DFT results

Calculations on tetragonal YAlTa₂O₈ (yttrium aluminum tantalum oxide) [No. 82] with GGA-PBEsol yield a volume per atom of 11 A^3/atom. Calculations on LiY2RuO6 [P21/c] (on the lattice of LiLa2RuO6) with r²SCAN yield a ⟨dNN⟩ of 2.058 angstrom and a mean distance d_avg of the 8 nearest atoms from the Y site of 2.489 angstrom. With r²SCAN+rVV10, we obtain for orthorhombic Cr₂OSBr₂ [No. 59] a ΔHf of -1.4 eV/atom. Calculations on tetragonal intermetallic Mn₃Pt [No. 115] (+4.5% biaxial strain in the (100) plane) with r²SCAN yield a total magnetic moment per atom of 0.0 μ_B/atom. With PET-OMat-S (machine-learned potential), we obtain for monoclinic intermetallic NbFe₂Co₈ [No. 12] a volume per atom of 12 A^3/atom. With BEEF-vdW, we obtain for BaSrLa2N2O2 [R3m] (R3m order with 30% unlike pairs) (remark: doubtful: it includes the strain energy of another functional's geometry) a ΔHf of -2.0 eV/atom. With LDA, we obtain for hexagonal ZrPdGe (zirconium palladium germanide) [No. 187] (remark: doubtful: it includes the strain energy of another functional's geometry) a ΔHf of -0.9 eV/atom. With WC, we obtain for tetragonal FrLiHgSe₂ (francium lithium mercury selenide) [No. 119] a directionally averaged hole effective mass (harmonic mean) of 0.309 m0. Calculations on tetragonal Cs₂PbF₂I₄ [No. 139] with GGA-PBEsol yield a ΔHf of -1.5 eV/atom. Calculations on orthorhombic CoAl₂SO₈ [No. 65] with GGA-PBEsol yield a volume per atom of 9 A^3/atom. Calculations on tetragonal Cu₂ZnGaTe₄ (copper zinc gallium telluride) [No. 82] (-0.5% uniaxial strain along [100]) with SevenNet-l3i5 (machine-learned potential) yield a volume per atom of 28 A^3/atom. With BEEF-vdW, we obtain for Tl3WO3F3 [R3] (at 8 GPa) a theoretical minimum vertical band gap of 3.151 eV. With r²SCAN, we obtain for tetragonal PbNbNO₂ [No. 123] a ΔHf of -1.6 eV/atom. With r²SCAN, we obtain for tetragonal Tl₅AgO₂Te [No. 123] a D_calc of 8.062 g/cc, a ⟨dNN⟩ of 2.559 angstrom, a cell length a of 5.324 angstrom, a cell length c of 9.368 angstrom and a mean distance d_avg of the 2 nearest atoms from the Tl site of 2.669 angstrom. With HSE, we obtain for tetragonal Ca₄Zn₂N₂BiSb [No. 123] (+3% shear strain between [001] and [110]) an electronic density of states near the Fermi level (within about 0.2 eV) of 0.066 states/eV per atom. With HSE, we obtain for cubic Rb₂PdH₆ (rubidium palladium hydride) [No. 225] (+0.5% biaxial strain in the (001) plane) (remark: doubtful) a directionally averaged hole effective mass (harmonic mean) of 4.142 m0.